Simulation summary

transition structure of aqueous Al-N bond scission by water in the AlF₂(H₂O)-NHAl(OH)₂(H₂O) cluster representing AlN, 3 further explicit waters, in pure water, hydrolysis; at this point: Al-N breaks
functional: B3LYP-D4/C-PCM
Al–N distance to the leaving group: 3.000 Å
unsigned wavenumber of the imaginary mode: 89 cm^-1